Computed values

Calculations on a Zn atom (neighbours O at 1.91, 2.01, 2.07 and 2.34 Å; nearest metal Ga at 2.98 Å; 2.04 Å from the defect) at an O vacancy (charge +2; the missing O was bonded to 1 In, 1 Ga and 1 Zn; nearest metals Zn at 2.0 Å, Ga at 2.3 Å, In at 2.5 Å, Ga at 3.1 Å and Ga at 3.3 Å) in amorphous form of InGaZnO4 with r²SCAN ΔSCF (remark: not checked against measurements; a learned potential made the glass; without the cell's charged background, about 0.2 eV higher per unit of positive charge) yield a core-level Zn 2p binding-energy shift (relative to its element's mean in the defect-free film) of 0.73 eV. Calculations on Nb on Al's site at the top of the slip by [001] on (110) in RuAl in Pm-3m with RPBE on r²SCAN geometries (remark: not checked against measurements; the reference site may not be converged; the straight path's top, though a path that relaxes sideways is lower) yield a segregation energy (on the site nearest the fault plane, negative if bound) of 0.676 eV and a segregation energy (on the lowest site near the fault, negative if bound) of 0.004 eV. Calculations on Pca2₁ HfO2 with 6.25% Sc on cation sites and 3.12% F on anion sites (zero external stress, one Hf30Sc2O62F2 SQS supercell, one domain, index 1 for the long axis and 3 for the polar axis, pointing along P relative to fluorite) with r²SCAN (remark: not checked against measurements) yield an elastic constant C44 of 94 GPa, an elastic constant C55 of 91 GPa and an elastic constant C66 of 131 GPa. Calculations on a single Zn atom adsorbed on monolayer WSe2 (before reaction with the surface) with PBEsol (remark: the same calculation in r2SCAN+rVV10 missed its lab check) yield a binding energy against the free atom (positive if bound) of 0.14 eV. Calculations on the reaction O-H* + Ru(acac)2(CO)2 → O-Ru(acac)(CO)2* + Hacac (Ru(acac)2(CO)2 = bis(acetylacetonato)dicarbonylruthenium) on OH-terminated a-MoO3 (4.1 OH/nm²) as a model for molybdenum native oxide (1.46 nm² periodic slab, gas held at 10 Pa) with transition-state theory on r²SCAN+rVV10 (remark: this method missed its lab check on sticking probabilities; an upper limit; from a constrained structure, not a true saddle; one patch of a glass that a learned potential made; with estimated vibrations) yield a log10 of the net rate per site in s⁻¹, ignoring competing reactions (150 °C) of 0.0, a log10 of the net rate per site in s⁻¹, ignoring competing reactions (250 °C) of -0.9, a log10 of the net rate per site in s⁻¹, ignoring competing reactions (350 °C) of -1.5 and a log10 of the net rate per site in s⁻¹, ignoring competing reactions (450 °C) of -1.9. Calculations on iridium tetrafluoride (IrF4) in Fdd2 with RPBE//rev-vdW-DF2 (remark: not checked against measurements; open d shells are described poorly without a U) yield a harmonic free energy of formation at 200 °C (from solid Ir and F2 gas at 1 bar) of -0.942 eV/atom, a harmonic free energy of formation at 300 °C (from solid Ir and F2 gas at 1 bar) of -0.879 eV/atom and a harmonic free energy of formation at 400 °C (from solid Ir and F2 gas at 1 bar) of -0.816 eV/atom. Calculations on SiH2F2* dissociation to SiH2F* + F* on Si-terminated RhSi(011), a MnP-type structure indexed with b < a < c with RPBE//rev-vdW-DF2 (remark: further bonds break past the saddle) yield an activation barrier from the adsorbed reactant of 0.41 eV and an energy of the transition state relative to the gas-phase reactant of 0.47 eV. Calculations on substitutional Al on Ni sites at the NiAl(110)/3C-SiC(111) interface (Si-terminated SiC) (interface area per antisite atom 1.16 nm², commensurate at 10:14 surface cells, 10.9° twist, SiC strains 1.4% / -0.6%) with PBEsol (remark: not checked against measurements; an idealized interface, with no sites tried inside the SiC) yield a segregation energy from a substitutional site in bulk NiAl (negative if bound) (most stable site) of -0.71 eV.